First-principles data

We ran vdW-DF-cx on Cl1 Nb1 S1 (P63mc) and found that its mass per unit volume is 4.65 g/cm^3 and its ΔE vs. competing phases is 22 meV/atom.
When Al1 Pt1 Th1 (P-62m) is calculated with DFT-r2SCAN, the mass per unit volume is 11.75 g/cm^3, the ΔE vs. competing phases is -50 meV/atom, the E_coh per atom is 6.23 eV atom⁻¹ and the DOS at E_F is 0.32 per eV per atom.
We ran DFT-r2SCAN on Mg2 Si1 Zn3 (P63/mmc) and found that its mass per unit volume is 4.64 g/cm^3, its E_coh per atom is 2.11 eV atom⁻¹ and its DOS at E_F is 0.30 per eV per atom.
We ran optB86b-vdW on PbHgI4 (Cm) and found that its mass per unit volume is 6.10 g/cm^3.